When Nb dissolved in rhodium aluminide [#221] (rich limits set by the pure elements or spontaneous vacancies, ignoring other compounds) is calculated with r2SCAN meta-GGA (remark: this method missed its lab check), the activation energy for Al-vacancy-mediated diffusion at equilibrium under Rh-rich conditions, referenced to the most stable site is 2.84 eV and the Al-rich equilibrium activation enthalpy of diffusion via V_Al, with its most stable site as the zero of energy is 5.45 eV.